- Cd2HF3 (Pn-3m): PET-MAD-S 1.6 (machine-learned potential) (remark: doubtful: the cell and its end members may not have kept one structure) mixing enthalpy with respect to Fm3̄m CdF₂ and Fm3̄m CdH₂ 30.32 meV per atom